rev-vdW-DF2 run on β-Si3N4(0001) with 6.0 NH2 and 6.0 NH per nm², band of the C-H stretch of CH bonded to two C and Ru (the lower in wavenumber of 2 such; 2 modes per cell) at the reacting site after the step Ru(chd)(CO)3 → Ru(chd)(CO)2* + CO (chd = 1,3-cyclohexadiene), 1.5 nm² cell (remark: not checked against measurements; the product may have lower forms) finished: IR band intensity per simulation cell (electric field along the surface normal) = 0.4 km/mol